Calculated properties

RbNaRuO4 in Pnna; DFT (r2SCAN); volume: 15.1 Å³/atom
CuSi2 in Cmcm; DFT (r2SCAN); volume: 16.8 Å³/atom
Ru2MnSe5 in Cmc21; r2SCAN+rVV10; volume: 18.0 Å³/atom
Sn2ZnAgTa2TiGe in P4; DFT (r2SCAN); volume: 18.4 Å³/atom
MoNiCaO6 in P-1; r2SCAN+U; volume: 11.9 Å³/atom
Rh2Al2Bi in C2/m; r2SCAN+rVV10; volume: 17.4 Å³/atom
Ga3AuO6 in Pmc21; DFT (r2SCAN); volume: 13.3 Å³/atom
Be3P2 in P42/nmc; DFT (r2SCAN); volume: 13.2 Å³/atom
Co9Ge in R32; DFT (r2SCAN); volume: 11.2 Å³/atom
Au3LaC3 in P-1; DFT (r2SCAN); volume: 16.8 Å³/atom
Co7NbP24 in R-3; DFT (r2SCAN); volume: 14.9 Å³/atom
Be6P3N in I-4m2; DFT (r2SCAN); volume: 12.2 Å³/atom
Zr3GaN5 in C2/m; DFT (r2SCAN); volume: 13.0 Å³/atom
Fe9(OH)27·5H2O in P1; r2SCAN+U+rVV10; volume: 7.8 Å³/atom
TiGa2SrO6 in C2/c, spin polarization neglected; DFT (r2SCAN); volume: 12.6 Å³/atom
Mo4MnCoNiB7N7S8Cl6 in P-3; r2SCAN+rVV10; volume: 16.1 Å³/atom